Formula  Space group  Theory  Electron effective mass [m0]
CsS₂Sc  R3̄m  DFT-r2SCAN  0.55